DFT results

## LaInWO6 (space group P-31c, No. 163)
r2SCAN results
formation energy from the elements: -2.6 eV/atom

## HfTiSi2 (space group Pmn2_1, No. 31)
r2SCAN results
electric field gradient V_zz at Hf: -6.74 ×10²¹ V/m²
η of the EFG at Hf: 0.16
Hf quadrupolar coupling constant C_Q (absolute value): 549 MHz
position of the highest-frequency peak in the hafnium NQR spectrum: 117 MHz
electric field gradient V_zz at Ti: -1.13 ×10²¹ V/m²
η of the EFG at Ti: 0.02

## KCuSnTe3 (space group P2_1/m, No. 11)
r2SCAN+rVV10 results
formation energy from the elements: -0.5 eV/atom

## CaNi2In (space group Pmma, No. 51)
r2SCAN results
Ni–Ni nearest-neighbor distance: 2.46 Å
shortest Ni–In distance: 2.63 Å
shortest Ca–Ni distance: 2.70 Å

## CaAu4Zn2 (space group I4/mmm, No. 139)
r2SCAN results
(ρλ)_max (worst transport axis): 14.6 ×10⁻¹⁶ Ω m²

## YVMnSi2 (space group I-4m2, No. 119)
r2SCAN results
mean ε2 over 800–2500 nm (interband only, no Drude term): 23

## Sr2MgCu2 (space group Immm, No. 71)
r2SCAN results
ε′(633 nm): -10
optical dielectric constant (imaginary part, 633 nm): 8.9

## CsK3Ag2Sb2 (space group Pm, No. 6)
r2SCAN+rVV10 results
electron DOS mass m_de: 0.40 mₑ
N_C (300 K): 6.3e+18 cm⁻³
spacing of the two lowest CBs: 0.49 eV
m_h*: 3.8 mₑ
m*_DOS,h: 9.6 mₑ
effective density of states at the valence band edge at 300 K: 7.5e+20 cm⁻³